When the recoil ejection of SiH2 from the surface of Si(110), with one H on each top Si atom, then modified (added HCl: 0.8 per nm²) (kick along the outward normal to the group SiH2 as a whole, which has 2 Si-Si bonds to the surface and whose Si lies 1.36 Å below the highest atom, 1.25 nm² cell at 0 K) is calculated with r²SCAN molecular dynamics (remark: not checked against measurements), the outward kinetic energy left to the SiH2 once it has escaped (estimated after a recoil of 6.883 eV) is 0.09 eV and the outward kinetic energy left to the SiH2 once it has escaped (estimated after a recoil of 7.723 eV) is 1.31 eV.